{"compound": "YAg5Al7", "space_group": "C2", "system": "Cd substituting for Al (next to 6 Ag, 7 Al and 1 Y), 1 in 14", "method": "HSE06", "energy of substitution [eV]": 0.0}